Heusler Co2TiSn [Fm-3m], (110) surface by DFT (r2SCAN) → specific surface energy 2.01 J/m^2
orthorhombic MgCd2Se2S(110) surface [#36] by DFT (r2SCAN) → specific surface energy 0.40 J/m^2
trigonal FeCo4Ga(10-13) surface [#156] by DFT (r2SCAN) → specific surface energy 2.25 J/m^2
V32N3 [P2/m], (20-1) surface by DFT (r2SCAN) → specific surface energy 2.85 J/m^2
B2 ScPt [Pm-3m], (211) surface by DFT (r2SCAN) → specific surface energy 1.40 J/m^2
orthorhombic NbAl(111) surface [#65] by DFT (r2SCAN) → specific surface energy 1.94 J/m^2
ZrTiAs [I4/mmm], (001) surface by r2SCAN+rVV10 → specific surface energy 2.14 J/m^2
MgCu4Sb [F-43m], (100) surface, another cut by DFT (r2SCAN) → specific surface energy 1.08 J/m^2